First-principles data

Si: the Si(001) surface with 1 C, 1 O and 2 H added, and 1 Si removed, structure 50f672 was studied in PBEsol, where its ΔE vs. initial structure equals -4.38 eV.